First-principles data

We ran optB88-vdW//rev-vdW-DF2 on cyclo-CH2CH2CH2CHCH adsorbed on Pt(111) (remark: the same calculation in rev-vdW-DF2 missed its lab check) and found that its adsorption energy (negative values indicate binding) is -1.68 eV and its ΔEf [CH4(g)/H2(g) reference] is 3.12 eV.

When WCl6* on CH3-precovered Si-terminated t-WSi2(112) (4.8 CH3 per nm²) (1.24 nm² cell) is calculated with r2SCAN+rVV10//rev-vdW-DF2 (remark: the same calculation in rev-vdW-DF2 missed its lab check on clean surfaces; includes a transfer of charge that depends on the cell, and is probably overstated), the adsorption energy (negative values indicate binding) is -1.05 eV.